## w-aluminum nitride, Hf$_{Al}$-V$_{N}$ pair, net spin 0 μB at charge +2 and 1 μB at charge +1
HSE06 results
remark: the pair isn't bound at some charges; such values missed their lab check
Franck–Condon shift d$_{FC}$ in charge state +2, from the geometry of charge state +1: 0.72 eV
mean number of phonons emitted (Huang–Rhys factor) on relaxing in charge state +2 from the charge +1 geometry: 14
accepting-mode phonon energy ħΩ for charge state +2, along the +2/+1 configuration coordinate: 43 meV
Franck–Condon shift d$_{FC}$ in charge state +1, from the geometry of charge state +2: 0.73 eV
mean number of phonons emitted (Huang–Rhys factor) on relaxing in charge state +1 from the charge +2 geometry: 14
accepting-mode phonon energy ħΩ for charge state +1, along the +2/+1 configuration coordinate: 45 meV